At the r2SCAN meta-GGA level, an O atom (bonded to 2 In, 1 Ga and 1 Zn; 3.03 Å from the defect) at an O vacancy holding two H (charge +2; as one H on metal and a hydroxyl; the missing O was bonded to 3 In; nearest metals In at 2.0 Å, In at 2.3 Å, In at 2.6 Å, In at 2.9 Å and In at 3.3 Å) in a-InGaZnO (In:Ga:Zn = 5:1:6) (remark: not checked against measurements; a learned potential made the glass; without the cell's charged background, about 0.2 eV higher per unit of positive charge; with the core hole its sign may differ) shows an initial-state oxygen 1s core-electron binding energy minus its mean value in the film without defects of 0.49 eV and an initial-state O 1s core-level binding energy shift relative to the same atom in the defect-free structure of 0.13 eV.

According to r2SCAN meta-GGA, an O atom (bonded to 1 In, 1 Ga and 2 Zn; 3.18 Å from the defect) at an O vacancy holding one H (charge -1; as H on metal; the missing O was bonded to 2 In and 1 Zn; nearest metals Zn at 1.8 Å, In at 2.1 Å, In at 2.3 Å, In at 3.3 Å and In at 3.4 Å) in a-InGaZnO (In:Ga:Zn = 2:1:3) (remark: not checked against measurements; a learned potential made the glass; metals trap two of the electrons, and in HSE06 such forms are almost never as stable as charge +1; includes a lasting rearrangement of the glass; without the cell's charged background, about 0.2 eV higher per unit of positive charge; with the core hole its sign may differ) has an initial-state oxygen 1s core-electron binding energy minus its mean value in the film without defects of 0.02 eV and an initial-state O 1s core-level binding energy shift relative to the same atom in the defect-free structure of 0.09 eV.

At the r2SCAN meta-GGA level, an O atom (bonded to 2 In, 1 Ga and 1 Zn; 3.84 Å from the defect) at interstitial H (charge +1; as a hydroxyl; nearest metals Ga at 2.4 Å, Zn at 2.5 Å, In at 2.7 Å, Ga at 2.8 Å and In at 3.1 Å) in amorphous InGaZnO4 (remark: not checked against measurements; a learned potential made the glass; without the cell's charged background, about 0.2 eV higher per unit of positive charge; with the core hole its sign may differ) shows an initial-state oxygen 1s core-electron binding energy minus its mean value in the film without defects of 0.08 eV and an initial-state O 1s core-level binding energy shift relative to the same atom in the defect-free structure of 0.00 eV.

At the r2SCAN meta-GGA level, an O atom (bonded to 4 In; 3.40 Å from the defect) at interstitial H (charge +1; as a hydroxyl; nearest metals Ga at 2.5 Å, In at 2.5 Å, In at 2.5 Å, Zn at 2.7 Å and In at 3.3 Å) in amorphous In-Ga-Zn oxide (In:Ga:Zn = 4:1:1) (remark: not checked against measurements; a learned potential made the glass; without the cell's charged background, about 0.2 eV higher per unit of positive charge; with the core hole its sign may differ) shows an initial-state oxygen 1s core-electron binding energy minus its mean value in the film without defects of -0.18 eV and an initial-state O 1s core-level binding energy shift relative to the same atom in the defect-free structure of 0.17 eV.

According to r2SCAN meta-GGA, an O atom (bonded to 2 In, 1 Ga and 1 Zn; 3.56 Å from the defect) at interstitial H (charge -1; as a hydroxyl; nearest metals Ga at 2.3 Å, In at 2.4 Å, Ga at 2.6 Å, Zn at 2.6 Å and In at 2.6 Å) in a-InGaZnO (In:Ga:Zn = 1:2:1) (remark: not checked against measurements; a learned potential made the glass; metals trap two of the electrons, and in HSE06 such forms are almost never as stable as charge +1; includes a lasting rearrangement of the glass; without the cell's charged background, about 0.2 eV higher per unit of positive charge; with the core hole its sign may differ) has an initial-state oxygen 1s core-electron binding energy minus its mean value in the film without defects of 0.32 eV and an initial-state O 1s core-level binding energy shift relative to the same atom in the defect-free structure of 0.33 eV.

At the r2SCAN meta-GGA level, an O vacancy holding two H (charge +2) in a-InGaZnO (In:Ga:Zn = 2:1:1) (remark: not checked against measurements; a learned potential made the glass; without the cell's charged background, about 0.2 eV higher per unit of positive charge; with the core hole its sign may differ; some sites include a lasting rearrangement of the glass) shows an initial-state O 1s BE shift (avg. over non-OH O within 4 Å of the defect vs. same atoms without it, avg. of 7 sites) of 0.19 eV, an initial-state O 1s ⟨E_B(with defect) − E_B(without defect)⟩ over the same non-OH O atoms within 4 Å of the defect (minimum of 7 sites) of 0.11 eV and a maximum over 7 defect sites of the mean initial-state O 1s core-level binding-energy shift of non-hydroxyl O atoms within 4 Å of the defect, relative to the same atoms without the defect of 0.27 eV.

According to r2SCAN meta-GGA, an O atom (bonded to 4 In; 3.03 Å from the defect) at an O vacancy holding one H (charge -1; as H on metal; the missing O was bonded to 3 In; nearest metals Ga at 1.6 Å, In at 2.1 Å, In at 2.1 Å, In at 2.2 Å and In at 3.9 Å) in amorphous In-Ga-Zn oxide (In:Ga:Zn = 10:1:1) (remark: not checked against measurements; a learned potential made the glass; it may ionize in a larger cell; metals trap two of the electrons, and in HSE06 such forms are almost never as stable as charge +1; without the cell's charged background, about 0.2 eV higher per unit of positive charge; with the core hole its sign may differ) has an initial-state oxygen 1s core-electron binding energy minus its mean value in the film without defects of 0.09 eV and an initial-state O 1s core-level binding energy shift relative to the same atom in the defect-free structure of 0.14 eV.

At the r2SCAN meta-GGA level, an O atom (bonded to 2 In, 1 Ga and 1 Zn; to 2 In and 1 Zn without the defect; 3.08 Å from the defect) at an O vacancy (charge +2; the missing O was bonded to 4 In; nearest metals In at 2.3 Å, In at 2.3 Å, In at 2.6 Å, In at 2.6 Å and In at 3.3 Å) in a-InGaZnO (In:Ga:Zn = 4:2:3) (remark: not checked against measurements; a learned potential made the glass; without the cell's charged background, about 0.2 eV higher per unit of positive charge; with the core hole its sign may differ) shows an initial-state oxygen 1s core-electron binding energy minus its mean value in the film without defects of -0.04 eV and an initial-state O 1s core-level binding energy shift relative to the same atom in the defect-free structure of 0.46 eV.

According to r2SCAN meta-GGA, an O atom (bonded to 4 In; to 3 In without the defect; 2.76 Å from the defect) at interstitial H (charge -1; as H on metal; nearest metals In at 1.8 Å, In at 2.2 Å, In at 2.5 Å, In at 3.0 Å and In at 3.2 Å) in amorphous ternary oxide containing indium and gallium in a mole ratio of 2 to 1 (remark: not checked against measurements; a learned potential made the glass; usually not the lowest form at this charge; includes a lasting rearrangement of the glass; without the cell's charged background, about 0.2 eV higher per unit of positive charge; with the core hole its sign may differ) has an initial-state oxygen 1s core-electron binding energy minus its mean value in the film without defects of -0.43 eV and an initial-state O 1s core-level binding energy shift relative to the same atom in the defect-free structure of 0.14 eV.

According to r2SCAN meta-GGA, an O atom (bonded to 3 Ga; 3.73 Å from the defect) at interstitial H (charge +1; as a hydroxyl; nearest metals Ga at 2.5 Å, In at 2.6 Å, Zn at 2.7 Å, Ga at 2.9 Å and Ga at 3.3 Å) in a-InGaZnO (In:Ga:Zn = 1:3:2) (remark: not checked against measurements; a learned potential made the glass; without the cell's charged background, about 0.2 eV higher per unit of positive charge; with the core hole its sign may differ) has an initial-state oxygen 1s core-electron binding energy minus its mean value in the film without defects of 0.12 eV and an initial-state O 1s core-level binding energy shift relative to the same atom in the defect-free structure of 0.18 eV.

According to r2SCAN meta-GGA, an O atom (bonded to 4 Ga; 3.57 Å from the defect) at an O vacancy (charge +2; the missing O was bonded to 2 Ga and 2 Zn; nearest metals Ga at 2.2 Å, Ga at 2.4 Å, Zn at 2.5 Å, Zn at 2.7 Å and Ga at 3.0 Å) in amorphous ternary oxide containing gallium and zinc in a mole ratio of 5 to 1 (remark: not checked against measurements; a learned potential made the glass; includes a lasting rearrangement of the glass; without the cell's charged background, about 0.2 eV higher per unit of positive charge; with the core hole its sign may differ) has an initial-state oxygen 1s core-electron binding energy minus its mean value in the film without defects of 0.55 eV and an initial-state O 1s core-level binding energy shift relative to the same atom in the defect-free structure of 0.23 eV.

At the r2SCAN meta-GGA level, an O atom (bonded to 1 Ga and 3 Zn; 3.99 Å from the defect) at interstitial H (charge +1; as a hydroxyl; nearest metals Ga at 2.5 Å, Zn at 2.6 Å, In at 2.8 Å, In at 2.8 Å and In at 3.0 Å) in a-InGaZnO (In:Ga:Zn = 2:2:1) (remark: not checked against measurements; a learned potential made the glass; without the cell's charged background, about 0.2 eV higher per unit of positive charge; with the core hole its sign may differ) shows an initial-state oxygen 1s core-electron binding energy minus its mean value in the film without defects of 0.57 eV and an initial-state O 1s core-level binding energy shift relative to the same atom in the defect-free structure of 0.19 eV.

According to r2SCAN meta-GGA, an O atom (bonded to 3 In; to 4 In without the defect; 2.20 Å from the defect) at an O vacancy (charge 0; the missing O was bonded to 3 In and 1 Zn; nearest metals Zn at 1.6 Å, In at 1.9 Å, In at 2.5 Å, In at 2.9 Å and In at 3.1 Å) in a-InGaZnO (In:Ga:Zn = 3:1:2) (remark: not checked against measurements; a learned potential made the glass; it may ionize in a larger cell; with the core hole its sign may differ) has an initial-state oxygen 1s core-electron binding energy minus its mean value in the film without defects of -0.13 eV and an initial-state O 1s core-level binding energy shift relative to the same atom in the defect-free structure of -0.34 eV.

According to r2SCAN meta-GGA, an O atom (bonded to 3 Ga; 2.46 Å from the defect) at an O vacancy (charge +2; the missing O was bonded to 3 Ga; nearest metals Ga at 2.1 Å, Ga at 2.4 Å, Ga at 3.0 Å, Ga at 3.2 Å and Ga at 3.5 Å) in amorphous Ga2O3 (remark: not checked against measurements; a learned potential made the glass; the structure isn't a minimum in HSE06; includes a lasting rearrangement of the glass; without the cell's charged background, about 0.2 eV higher per unit of positive charge; with the core hole its sign may differ) has an initial-state oxygen 1s core-electron binding energy minus its mean value in the film without defects of 0.29 eV and an initial-state O 1s core-level binding energy shift relative to the same atom in the defect-free structure of 0.00 eV.

According to r2SCAN meta-GGA, an O atom (bonded to 4 In; 3.22 Å from the defect) at an O vacancy holding one H (charge -1; as H on metal; the missing O was bonded to 3 In and 1 Ga; nearest metals Ga at 1.6 Å, In at 2.3 Å, In at 2.6 Å, In at 3.0 Å and In at 3.6 Å) in amorphous ternary oxide containing indium and gallium in a mole ratio of 3 to 1 (remark: not checked against measurements; a learned potential made the glass; it may ionize in a larger cell; metals trap two of the electrons, and in HSE06 such forms are almost never as stable as charge +1; without the cell's charged background, about 0.2 eV higher per unit of positive charge; with the core hole its sign may differ) has an initial-state oxygen 1s core-electron binding energy minus its mean value in the film without defects of 0.00 eV and an initial-state O 1s core-level binding energy shift relative to the same atom in the defect-free structure of -0.19 eV.

At the r2SCAN meta-GGA level, an O atom (bonded to 4 In; 2.25 Å from the defect) at an O vacancy (charge +2; the missing O was bonded to 2 In and 1 Ga; nearest metals In at 2.1 Å, In at 2.4 Å, Ga at 2.6 Å, Ga at 3.6 Å and In at 3.7 Å) in amorphous ternary oxide containing indium and gallium in a mole ratio of 1 to 1 (remark: not checked against measurements; a learned potential made the glass; includes a lasting rearrangement of the glass; without the cell's charged background, about 0.2 eV higher per unit of positive charge; with the core hole its sign may differ) shows an initial-state oxygen 1s core-electron binding energy minus its mean value in the film without defects of 0.55 eV and an initial-state O 1s core-level binding energy shift relative to the same atom in the defect-free structure of 0.41 eV.

At the r2SCAN meta-GGA level, an O atom (bonded to 1 Ga and 2 Zn; 3.01 Å from the defect) at an O vacancy (charge +2; the missing O was bonded to 4 Zn; nearest metals Zn at 2.4 Å, Zn at 2.5 Å, Zn at 2.5 Å, Zn at 2.7 Å and Zn at 3.6 Å) in amorphous ternary oxide containing gallium and zinc in a mole ratio of 1 to 5 (remark: not checked against measurements; a learned potential made the glass; without the cell's charged background, about 0.2 eV higher per unit of positive charge; with the core hole its sign may differ) shows an initial-state oxygen 1s core-electron binding energy minus its mean value in the film without defects of 0.11 eV and an initial-state O 1s core-level binding energy shift relative to the same atom in the defect-free structure of 0.22 eV.

According to r2SCAN meta-GGA, an O atom (bonded to 1 In, 1 Ga and 1 Zn; 3.29 Å from the defect) at an O vacancy (charge 0; the missing O was bonded to 1 In, 1 Ga and 2 Zn; nearest metals In at 1.5 Å, Zn at 2.2 Å, Zn at 2.3 Å, Ga at 2.7 Å and Zn at 3.5 Å) in a-InGaZnO (In:Ga:Zn = 1:1:2) (remark: not checked against measurements; a learned potential made the glass; with the core hole its sign may differ) has an initial-state oxygen 1s core-electron binding energy minus its mean value in the film without defects of -0.30 eV and an initial-state O 1s core-level binding energy shift relative to the same atom in the defect-free structure of -0.04 eV.

According to r2SCAN meta-GGA, an O atom (bonded to 3 In and 1 Zn; 3.85 Å from the defect) at interstitial H (charge +1; as a hydroxyl; nearest metals In at 2.6 Å, Zn at 2.6 Å, In at 2.7 Å, In at 2.9 Å and In at 3.0 Å) in amorphous ternary oxide containing indium and zinc in a mole ratio of 1 to 1 (remark: not checked against measurements; a learned potential made the glass; includes a lasting rearrangement of the glass; without the cell's charged background, about 0.2 eV higher per unit of positive charge; with the core hole its sign may differ) has an initial-state oxygen 1s core-electron binding energy minus its mean value in the film without defects of 0.20 eV and an initial-state O 1s core-level binding energy shift relative to the same atom in the defect-free structure of -0.08 eV.

According to r2SCAN meta-GGA, an O atom (bonded to 1 In, 1 Ga and 2 Zn; to 1 In and 2 Zn without the defect; 2.93 Å from the defect) at interstitial H (charge -1; as H on metal; nearest metals Zn at 1.6 Å, Zn at 1.7 Å, Zn at 2.9 Å, Ga at 3.2 Å and In at 3.5 Å) in amorphous In-Ga-Zn oxide (In:Ga:Zn = 1:1:4) (remark: not checked against measurements; a learned potential made the glass; usually not the lowest form at this charge; includes a lasting rearrangement of the glass; without the cell's charged background, about 0.2 eV higher per unit of positive charge; with the core hole its sign may differ) has an initial-state oxygen 1s core-electron binding energy minus its mean value in the film without defects of 0.20 eV and an initial-state O 1s core-level binding energy shift relative to the same atom in the defect-free structure of 0.75 eV.